Simulation summary

Y3Al5O12 garnet, Re incorporated on the Y sublattice (Re_Y) by HSE06 hybrid DFT → distance between Re and its nearest neighbor O in the +3 charge state 2.02 Å, distance of the Re atom from the lattice site, charge +3 0.00 Å, distance between Re and its nearest neighbor O in the +2 charge state 2.10 Å, distance of the Re atom from the lattice site, charge +2 0.00 Å, distance between Re and its nearest neighbor O in the +1 charge state 2.15 Å, distance of the Re atom from the lattice site, charge +1 0.00 Å